RPBE-D3//r²SCAN+rVV10 run on HCHO precursor or reactant on an unpassivated monoclinic ZrO2(-111) surface, not dissociated, surface concentration 0.75E14 cm-2 (remark: a bond of the surface opens) finished: adsorption energy E_ads (negative = exothermic) = -1.38 eV
ωB97M-V//r²SCAN+rVV10 run on SiH2(NEt2)2 adsorbed on bare GaN(10-10), not dissociated, surface concentration 0.55E14 cm-2 (remark: not checked against measurements; partly dissociated, with a bond stretched by over 18%) finished: adsorption energy E_ads (negative = exothermic) = -4.04 eV
r²SCAN+rVV10 run on BF3 on the (111) face of fluorinated bixbyite In2O3 with 3.4 bridging F/nm², not dissociated, surface concentration 0.56E14 cm-2 (remark: not checked against measurements) finished: adsorption energy E_ads (negative = exothermic) = -1.88 eV
rev-vdW-DF2 run on (CH3)3SiCl adsorbed on bare Nb(110), not dissociated, surface concentration 0.81E14 cm-2 (remark: the same calculation in r2SCAN+rVV10 missed its lab check; at best metastable, as a reacted form is lower in r2SCAN+rVV10) finished: adsorption energy E_ads (negative = exothermic) = -0.68 eV
optB88-vdW//rev-vdW-DF2 run on Mo(C6H6)(CO)3 adsorbed on Mo(110) with a precoverage of 1.7 C6H6 nm⁻², A = 1.75 nm² (remark: the same calculation in rev-vdW-DF2 missed its lab check on clean surfaces) finished: E_ads (negative if bound) = -5.18 eV
optB88-vdW//rev-vdW-DF2 run on N2H4 adsorbed on Ru(10-15) precovered with 1.2 dmpd per nm², 1.69 nm² cell, dmpd: 2,4-dimethylpentadienyl (remark: the same calculation in rev-vdW-DF2 missed its lab check on clean surfaces) finished: E_ads (negative if bound) = -1.70 eV
r²SCAN+rVV10 run on TDMAH adsorbed on clean Re(0001), not dissociated, surface concentration 0.95E14 cm-2 (remark: this method missed its lab check) finished: adsorption energy E_ads (negative = exothermic) = -3.95 eV
optB88-vdW//rev-vdW-DF2 run on Zn(C2H5)2 adsorbed on Ir(111) precovered with 2.5 Me-amd per nm², 1.61 nm² cell, Me-amd: N,N'-dimethylacetamidinate (remark: the same calculation in rev-vdW-DF2 missed its lab check on clean surfaces; an adsorbed state may be short-lived) finished: E_ads (negative if bound) = -1.30 eV
r²SCAN+rVV10//rev-vdW-DF2 run on Cl adsorbed as a single atom on NiSi(111) with Ni/Si termination and 5.2 CH3 units per nm² preadsorbed, A = 1.16 nm² (remark: the same calculation in rev-vdW-DF2 missed its lab check on clean surfaces) finished: E_ads (negative if bound) = -3.14 eV, ΔΔE_ads vs. clean surface (positive = weaker binding) = 0.84 eV
rev-vdW-DF2//r²SCAN+rVV10 run on SrO-terminated tetragonal SrTiO3(001), hydroxylated with 3.3 two-Sr-bridging OH and 3.3 lattice OH per nm², with HBr adsorbed, not dissociated, surface concentration 0.83E14 cm-2 (remark: not checked against measurements; the real surface's reconstruction is left out; the surface is metastable, as it has a lower form; at best metastable, as a reacted form is lower in r2SCAN+rVV10) finished: adsorption energy E_ads (negative = exothermic) = -0.33 eV
rev-vdW-DF2 run on Al(N(CH3)2)2(EtCp) adsorbed on Al/Ru-terminated RuAl(110) (remark: this method missed its lab check; an adsorbate's ring lies on the surface, and has nearly left its metal) finished: E_ads (negative if bound) = -4.19 eV, formation energy relative to Al(s), CH4(g), NH3(g) and H2(g) = 6.13 eV
optB88-vdW//rev-vdW-DF2 run on atomic Cl adsorbed on Si-terminated Mo3Si(110) precovered with 17.7 Mo per nm², 1.35 nm² cell (remark: the same calculation in rev-vdW-DF2 missed its lab check on clean surfaces) finished: E_ads (negative if bound) = -5.15 eV, ΔΔE_ads vs. clean surface (positive = weaker binding) = -1.84 eV
rev-vdW-DF2 run on N2O adsorbed on Rh(111) with a precoverage of 9.9 CO nm⁻², A = 1.01 nm² (remark: this method missed its lab check on clean surfaces) finished: E_ads (negative if bound) = -0.54 eV, ΔΔE_ads vs. clean surface (positive = weaker binding) = 0.06 eV
r²SCAN+rVV10 run on CH4 adsorbed at the bare (100) facet of NiO, not dissociated, surface concentration 0.73E14 cm-2 (remark: not checked against measurements; no Hubbard U) finished: adsorption energy E_ads (negative = exothermic) = -0.26 eV
HSE06-D3//r²SCAN+rVV10 run on C2H4 adsorbed on aminated monoclinic HfO2(001), with 3.8 bridging NH2 and 3.8 bridging OH per nm², coverage 0.95 per nm², intact (remark: not checked against measurements; the surface is metastable, as it has a lower form) finished: adsorption energy E_ads (negative = exothermic) = -0.41 eV
r²SCAN+rVV10 run on SiHMe3 adsorbed on Ge(100)-(2×1), with one OH and one H on each dimer, and every OH on the same side of the row, not dissociated, surface concentration 0.78E14 cm-2 (remark: not checked against measurements; at best metastable, as a reacted form is lower in r2SCAN+rVV10) finished: adsorption energy E_ads (negative = exothermic) = -0.41 eV